Computed values

Calculations on the reaction Si2H6* → 2 SiH3* on Si-terminated tetragonal WSi2(112) precovered with 9.6 CO per nm² (1.24 nm² of surface per periodic cell) with harmonic transition-state theory on rev-vdW-DF2 (remark: this method missed its lab check on clean surfaces' barriers; the layer has a lower arrangement that the search missed; the saddle has no imaginary mode on a rigid slab; the surface itself rearranges; counts from the reactant's rearranged layer; the top may be too high, as its layer is in a higher form than the reactant's; the search may have missed a lower arrangement of the layer; may include a further rebuilding of the surface; the layer is metastable; DFT didn't follow the whole path) yield a decadic logarithm of the reactive sticking coefficient at 300 °C in the absence of blocking by the layer of -18.4. With r2SCAN+rVV10, we obtain for magnesium cluster containing 3 atoms, supported on ruthenium(0001) (most stable isomer not lying flat on the surface) (remark: the program warned about an electronic state; the heaped form may be barely stable, or a saddle) a shortest Mg-Mg bond length in the cluster of 2.97 Å, a min. distance to a surface ruthenium atom of 2.70 Å, a cluster charge by Bader (QTAIM) partitioning of 1.26 e, a total Hirshfeld spin moment of the cluster of 0.0 μ_B and a metal–support adhesion energy of the whole cluster, with the free cluster held in its adsorbed shape (positive if bound) of 3.36 eV. With RPBE//r2SCAN+rVV10, we obtain for the reaction O-H* + TiCl4 → O-TiCl3* + HCl (first ligand exchange) on hydroxylated m-HfO₂(001) surface with 7.6 nm⁻² of bridging OH (calculated in a cell of 1.06 square nanometers) (remark: not checked against measurements) an initial-state adsorption energy ΔE_ads (negative if energetically favourable) of -0.05 eV, an overall reaction energy ΔE (isolated reactants → isolated products) of 0.39 eV, a reaction energy at the best site found, after byproduct desorption and relative to the separated reactants of -0.12 eV, an energy of reaction with all products still adsorbed, relative to the isolated reactants of 0.44 eV and an energy required to desorb the gaseous product of -0.05 eV. Calculations on N on O's site next to Sc on Zr's site in monoclinic ZrO2 [P21/c] (charge +1, spin 1/2, on the O site with 3 Zr at a mean 2.09 Å, about C1 symmetry, nucleus: Zr with 6 O at 2.06 to 2.27 Å and 1 N at 2.25 Å, 2.25 Å from the atom with the most spin) with r2SCAN on HSE06 geometries yield an e²qQ/h (⁹¹Zr) of 20.5 MHz and an atomic spin population (Voronoi partitioning) of -0.006 electrons.